Computed values

r²SCAN+rVV10 run on a-SiO₂, reaction Si-O + NH3 → Si-NH2 + H-O of one molecule with one Si-O bond, bond with min. ETS among those tested (remark: barely checked against measurements; a learned potential made the glass; probably about 0.2 eV too low, to judge by coupled cluster on molecules) finished: activation energy relative to the molecule's lowest-energy state next to the bond = 0.53 eV
r²SCAN+rVV10 run on otherwise clean Si(001)-2×1, strained by −3.0% in its plane, reaction GeH3* → GeH2* + H* (decomposition of an adsorbed fragment; the group's H moves to a surface Si atom that is two bonds from its site, and its Ge atom bonds to a surface Si atom that is bonded to its site) at the two atoms of one dimer (Si-GeH3 and Si-H), 2.22 nm² cell (remark: this method missed its lab check on barriers; a bare dimer is flat rather than buckled in some state; a state with two lone dangling bonds may have a lower, spin-polarized form) finished: reaction barrier = 0.71 eV, reverse activation energy = 0.75 eV